Computed values

crystal, symmetry, theory, average electron effective mass [m_e]
RbHgBrF2, P21/m, r2SCAN+rVV10, 0.58
AgHg2GaSe4 (silver mercury gallium selenide), "I-42m, #121", HSE06 + SOC, 0.07
Ca10InNb5O24, P1, r²SCAN, 2.20
MgGaAlTe4 (magnesium gallium aluminum telluride), "I-4, #82", r2SCAN+rVV10, 0.38
Sr3ZrF10, Cmcm, r²SCAN, 12.00
potassium hexachloroniobate(IV) (K2NbCl6), "P4/mnc, #128", r2SCAN+rVV10, 3.00
Al2TiI4Br4, "C2/m, #12", r2SCAN+U+rVV10, 31.00
Li3Mg2MoO6 (lithium magnesium molybdenum oxide), "C2/m, #12", r2SCAN+U, 5.10
Lu2MgCrO6 (lutetium magnesium chromium oxide), "P-1, #2", r2SCAN+U, 5.10
Ag2SbBr5, "Cm, #8", r2SCAN+rVV10, 0.63
Cs2RbGaO3 (cesium rubidium gallium oxide), "C2/m, #12", r²SCAN, 0.38
Cs2Ca(CO3)2, "R-3m, #166", r²SCAN, 1.10
Tl2HgSnSe4, I-42m, r2SCAN+rVV10, 0.26
Rb2NaUS4 (rubidium sodium uranium sulfide), "P2/m, #10", r2SCAN+rVV10, 31.00
CsMgTiBr6, C2, r2SCAN+U+rVV10, 12.00
C14H19NO4S, P21, r2SCAN+rVV10, 5.40